Simulation summary

NiSi(010) (clean surface, Pnma indexing, b = shortest axis), C atom (bonded to H and 2 C, and to Si of the surface; one of 3 alike) of intact adsorbed benzene, coverage 0.89 per nm²
functional: RPBE ΔSCF on r²SCAN+rVV10 geometries
remark: its lab check passed, but had no case like this; the thin slab distorts; the surface is metastable, as it has a lower form
core-level C 1s binding energy (from the Fermi level, calibrated to one measured line): 284.55 eV

gaseous bis(acetylacetonato)tin (Sn(acac)2), C atom (bonded to 3 H and C; one of 4 alike), isolated molecule
functional: HSE06 ΔSCF on r²SCAN+rVV10 geometries
core-level C 1s binding energy (from the vacuum level, calibrated to one measured line): 290.59 eV
core-level C 1s binding-energy shift (relative to C bonded to 4 H in gaseous CH4): -0.25 eV

α-cristobalite SiO2(101) with 4.9 Si-CH3 per nm², C atom (bonded to 3 H and Al; one of 2 alike) of intact adsorbed AlMe2Cl, coverage 0.61 per nm²
functional: r²SCAN ΔSCF on r²SCAN+rVV10 geometries
remark: its lab check passed, but had no case like this
core-level C 1s binding energy (from the vacuum level of the adsorbate-free surface, calibrated to one measured line): 288.00 eV

Ru(0001)-(2×2) with 0.25 ML of O in hcp sites, C atom (bonded to H, 2 C and Ru; one of 7 alike) of intact adsorbed Ru(EtCp)2, coverage 0.99 per nm²
functional: RPBE ΔSCF on r²SCAN+rVV10 geometries
remark: its lab check passed, but had no case like this; the hole is probably overscreened in this small cell
core-level C 1s binding energy (from the Fermi level, calibrated to one measured line): 284.73 eV

bare AlN(10-10), C atom (in C3H7O; bonded to H, O and 2 C) of reacted iPrOH (split into C3H7O (on Al) and H (on N)), coverage 1.08 per nm²
functional: PBEsol ΔSCF on r²SCAN+rVV10 geometries
remark: its lab check passed, but had no case like this; other products may be lower
core-level C 1s binding energy (from the vacuum level of the adsorbate-free surface, calibrated to one measured line): 290.94 eV

amorphous HfO2 with a surface OH density of 6.7 nm⁻², C atom (bonded to 3 F and C; C-F 1.33 to 1.38 Å, C-C 1.51 Å) of intact adsorbed hexafluoroacetylacetone (enol), coverage 0.84 per nm²
functional: r²SCAN ΔSCF on r²SCAN+rVV10 geometries
remark: its lab check passed, but had no case like this; one small patch, and a learned potential made the glass; at best metastable, as a reacted form is lower; a bond of the surface opens; less sure, as electrons probably drifted into a level that the hole pulls down
core-level C 1s binding energy (from the vacuum level of the adsorbate-free surface, calibrated to one measured line): 297.50 eV

amorphous Al2O3 with 7.2 F per nm², C atom (bonded to 2 H, O and C) of intact adsorbed EtOH, coverage 0.90 per nm²
functional: r²SCAN ΔSCF on r²SCAN+rVV10 geometries
remark: its lab check passed, but had no case like this; one small patch, and a learned potential made the glass; the surface is metastable, as it has a lower form
core-level C 1s binding energy (from the vacuum level of the adsorbate-free surface, calibrated to one measured line): 293.55 eV

amorphous InGaZnO4 with a surface OH density of 6.9 nm⁻², C atom (in C6H17N2OZr; bonded to 3 H and N; one of 2 alike) of the adsorbed product of the step O-Zr(NEtMe)3* + H2O → O-Zr(NEtMe)2(OH)* + HNEtMe (earlier: Zr(NEtMe)4 binds at O-H and loses NEtMe as HNEtMe), coverage 0.86 per nm²
functional: HSE06 ΔSCF on r²SCAN+rVV10 geometries
remark: its lab check passed, but had no case like this; one small patch, and a learned potential made the glass; the surface is metastable, as it has a lower form; the product may have lower forms
core-level C 1s binding energy (from the vacuum level of the adsorbate-free surface, calibrated to one measured line): 290.56 eV